DFT results

interstitial Cl in non-crystalline In-Zn oxide of metal ratio In:Zn = 1:3, charge -1, as a chloride ion, with Cl bonded to Zn at 2.36 Å, Zn at 2.67 Å, Zn at 2.71 Å, Zn at 2.77 Å / DFT-r2SCAN (remark: a learned potential made the glass; a lower form exists) / highest defect-mode frequency in the harmonic, fixed-host approximation 236 cm-1 / Bader charge q_Bader of that Cl -0.69 e
interstitial Cl in non-crystalline In-Zn oxide of metal ratio In:Zn = 2:1, charge -1, as a chloride ion, with Cl bonded to Zn at 2.23 Å, In at 2.79 Å / DFT-r2SCAN (remark: a learned potential made the glass) / highest defect-mode frequency in the harmonic, fixed-host approximation 269 cm-1 / Bader charge q_Bader of that Cl -0.68 e
interstitial O in amorphous Ga-Zn oxide (Ga:Zn = 2:1), charge -2, as an oxide ion, with O bonded to Ga at 1.88 Å, Zn at 1.91 Å, Zn at 1.94 Å / DFT-r2SCAN (remark: a learned potential made the glass) / highest defect-mode frequency in the harmonic, fixed-host approximation 658 cm-1 / Bader charge q_Bader of that O -1.30 e
O_i defect in amorphous In-Ga-Zn oxide, cation ratio In:Ga:Zn = 2:1:1, charge -2, as an oxide ion, with O bonded to In at 2.09 Å, In at 2.10 Å, In at 2.23 Å, Zn at 2.32 Å / DFT-r2SCAN (remark: a learned potential made the glass) / highest defect-mode frequency in the harmonic, fixed-host approximation 566 cm-1 / Bader charge q_Bader of that O -1.29 e
N_O defect in a-Ga-Zn-O (Ga/Zn = 5/1), charge -1, as a nitride ion, with N bonded to Ga at 1.87 Å, Ga at 1.89 Å, Ga at 1.94 Å, Zn at 1.99 Å / DFT-r2SCAN (remark: a learned potential made the glass) / highest defect-mode frequency in the harmonic, fixed-host approximation 776 cm-1 / Bader charge q_Bader of that N -1.63 e
Cl_O in amorphous In-Ga-Zn-O (In:Ga:Zn = 1:1:2), charge +1, as a chloride ion, with Cl bonded to Ga at 2.28 Å, Zn at 2.48 Å, Zn at 2.50 Å / DFT-r2SCAN (remark: a learned potential made the glass) / highest defect-mode frequency in the harmonic, fixed-host approximation 273 cm-1 / Bader charge q_Bader of that Cl -0.65 e
interstitial Cl in non-crystalline Ga-Zn oxide of metal ratio Ga:Zn = 1:2, charge -1, as a chloride ion, with Cl bonded to Zn at 2.31 Å, Zn at 2.33 Å / DFT-r2SCAN (remark: a learned potential made the glass) / highest defect-mode frequency in the harmonic, fixed-host approximation 268 cm-1 / Bader charge q_Bader of that Cl -0.64 e
one added water molecule, intact or split into two hydroxyls, in amorphous Ga-Zn oxide (Ga:Zn = 1:1), charge 0, as two hydroxyls, with O bonded to Ga at 1.92 Å, Zn at 2.12 Å, and O bonded to Zn at 2.07 Å, Zn at 2.13 Å, Zn at 2.20 Å / DFT-r2SCAN (remark: a learned potential made the glass) / highest defect-mode frequency in the harmonic, fixed-host approximation 3555 cm-1 / avg. Bader charge per atom of that O -1.29 e